DFT results

With GGA-PBE, we obtain for D022 HfAl3 [I4/mmm] a calculated energy gap of 0.00 eV.
Calculations on ordered Mg0.5Hg0.5 [No. 221] with PET-OMAD-S (machine-learned potential) (remark: without LO-TO splitting) yield a highest Γ-point phonon frequency of 164 cm^-1.
Calculations on C15 LaPt2 [Fd-3m] with GGA-PBEsol yield an electronic DOS in a window of about ±0.2 eV centered on the Fermi energy of 0.376 states/eV per atom, a polycrystalline shear modulus in the Voigt-Reuss-Hill approximation of 72.29 GPa, an aggregate Young's modulus Y (VRH) of 189.2 GPa, an elastic stiffness c11 of 239.0 GPa, an elastic stiffness c12 of 127.8 GPa and an elastic stiffness c44 of 86.18 GPa.
Calculations on Mg6BiAs3 [No. 8] with PET-OMAD-S (machine-learned potential) yield a mean atomic volume of 22.8 Å3/atom.